| Compound | Symmetry | Case | Theory | Remark | Result |
|---|---|---|---|---|---|
| BaZnGa<sub>2</sub>Si | I-4m2, No. 119 | - | DFT-HSE06 | - | density of states within about 0.2 eV of the Fermi level 0.234 states/eV per atom |
| MnAg<sub>2</sub>AuS<sub>4</sub> | I-42m, No. 121 | +1% (001) biaxial strain, out-of-plane dimension fixed | SCAN+rVV10 | - | net magnetic moment 0.3 μB per atom |
| Hf<sub>2</sub>Mn<sub>2</sub>Al<sub>3</sub> | P6/mmm, No. 191 | - | r²SCAN+rVV10 | not the ground state | density of states within about 0.4 eV of the Fermi level 0.670 states/eV per atom; spin polarisation near the Fermi level 15.76 %; largest spin moment on one atom 3.705 μB |
| CdRh<sub>2</sub>Al | Fm-3m, No. 225 | - | HISS | - | lowest optical phonon at the zone centre (negative if imaginary) 194.0 cm⁻¹ |